Simulation summary

We ran AM05 on BaSrRu2O6 (Imm2, no. 44) and found that its E_form is -1.9 eV atom⁻¹.

We ran PET-OMat-S (machine-learned potential) on Ga4SbAs3 (P3m1) and found that its E_form is -0.3 eV atom⁻¹.

When Ba3FeHg10 (Pmm2) is calculated with PBE, the E_form is -0.3 eV atom⁻¹.

When a 2D slab of BiSb3Se6 is calculated with revPBE (remark: doubtful: it includes the strain energy of another functional's geometry), the E_form is -0.2 eV atom⁻¹.

When AgInB2C2 (P-3m1, no. 164) is calculated with PBE (remark: doubtful: it includes the strain energy of another functional's geometry), the E_form is 0.4 eV atom⁻¹.

When GeSi7 (Cm) is calculated with PBEsol, the E_form is 0.0 eV atom⁻¹.

We ran PET-OMAD-S (machine-learned potential) on WHfS3Se (P3m1, no. 156) (remark: doubtful: it includes the strain energy of another functional's geometry) and found that its E_form is -1.0 eV atom⁻¹.

We ran revPBE on Mn3AlC (Pm-3m, no. 221) and found that its E_form is -0.2 eV atom⁻¹.

We ran PET-OMat-S (machine-learned potential) on Ir5CoAl6 (Cmmm) and found that its E_form is -0.9 eV atom⁻¹.

We ran PBEsol on Zr4Ir7Co (C2/m, no. 12) and found that its E_form is -0.7 eV atom⁻¹.

When WNbAlN3 (P-62c, no. 190) is calculated with PET-OMAD-S (machine-learned potential), the E_form is -0.8 eV atom⁻¹.

We ran MACE-MPA-0 (machine-learned potential) on Co2Pd (P4/mmm, no. 123) and found that its E_form is 0.7 eV atom⁻¹.

When Cs2CuInBr6 (P4/mmm) is calculated with SevenNet-l3i5 (machine-learned potential), the E_form is -1.2 eV atom⁻¹.

When a 2D slab of Re2MoS5Se is calculated with PBEsol (remark: doubtful: it includes the strain energy of another functional's geometry), the E_form is -0.5 eV atom⁻¹.

We ran revPBE on HgMnF4 (P-43m) (remark: doubtful: it includes the strain energy of another functional's geometry) and found that its E_form is -1.9 eV atom⁻¹.

We ran LAK on HfZr2TiO8 (Amm2, no. 38) (remark: doubtful: it includes the strain energy of another functional's geometry) and found that its E_form is -3.7 eV atom⁻¹.